First-principles data

| compound | case | method | remark | C_Q(⁶⁷Zn) [MHz] |
|---|---|---|---|---|
| InGaZnO4 with an amorphous structure | Zn atom (bonded to 4 O; 4.00 Å from the defect) at interstitial H (charge +1; as a hydroxyl; nearest metals Ga at 2.4 Å, In at 2.5 Å, In at 2.7 Å, In at 2.9 Å and In at 3.0 Å) | HSE06 on r2SCAN geometries | such values missed their lab check; a learned potential made the glass | -27.8 |